Q: What does r²SCAN on HSE06 geometries give for Hf on Al's site next to Zr on Al's site in wurtzite AlN (space group P63mc) (charge +1, spin 1/2, about C1 symmetry, nucleus: Al with 4 N at 1.86 to 1.90 Å, 3.15 Å from the atom with the most spin) (remark: the isotropic part lacks core polarization)?
A: The isotropic ²⁷Al HFCC is 12.9 MHz and the ²⁷Al anisotropic hyperfine constant b (A∥ = a + 2b) is 0.78 MHz.